First-principles data

Calculations on Co1 Fe1 Ni1 O4 [Imma] with r2SCAN0 yield an electronic band gap at the r2SCAN0 level of 2.83 eV.